Calculated properties

tetragonal MgPt<sub>5</sub>P (space group P4/mmm, No. 123) / DFT (PBEsol) / density of states within about 0.2 eV of the Fermi energy 0.429 states/eV per atom
orthorhombic Ca<sub>2</sub>HgF<sub>6</sub> (space group Immm, No. 71), +2.4% (001) biaxial strain, out-of-plane dimension fixed / HSE06 hybrid DFT / computed minimum vertical band gap 5.035 eV
tetragonal Y<sub>2</sub>ScInN<sub>4</sub> (space group P4mm, No. 99), +2% (001) biaxial strain, out-of-plane dimension fixed / SCAN / strain energy 12.78 meV per atom / mean in-plane stress σ<sub>∥</sub> (positive = tensile) 7.357 GPa
trigonal Ga<sub>2</sub>AlPAs<sub>2</sub> (space group P3m1, No. 156), (0001) plane strained biaxially by -0.75% / DFT (PBEsol) / wavenumber of the lowest-lying optical phonon at the Brillouin zone centre (negative if imaginary) 55.38 cm^-1 / average κ<sub>L</sub> at 300 K 31.31 W m-1 K-1 / phonon thermal conductivity κ<sub>ph</sub> in the plane normal to c at 300 K 34.01 W m-1 K-1 / c-axis lattice thermal conductivity at 300 K 25.91 W m-1 K-1 / isotopically pure lattice thermal conductivity κ<sub>pure</sub> at 300 K, averaged over x, y and z 31.77 W m-1 K-1